wurtzite AlN (space group P63mc), Cl on N's site, charge -1, spin 1/2, about Cs symmetry, nucleus: Al with 4 N at 1.87 to 1.90 Å, 5.22 Å from the atom with the most spin, mean of 2 alike / PBEsol on HSE06 geometries (remark: the sign means little, as η is near 1) / quadrupole coupling constant C_Q(²⁷Al): -2.32 MHz
α-Al2O3 (space group R-3c, rhombohedral), Cr_Al, charge 0, spin 3/2, about C3 symmetry, nucleus: Al with 6 O at 1.85 to 1.97 Å, 3.49 Å from the atom with the most spin, mean of 3 alike / HSE06 / quadrupole coupling constant C_Q(²⁷Al): 1.97 MHz / η_EFG: 0.21 / spin density integrated over the atom's Voronoi cell: 0.002 electrons / s-projected spin magnetization within the atom's PAW sphere: 0.001 electrons / atomic p spin population ρ_p (PAW sphere): 0.001 electrons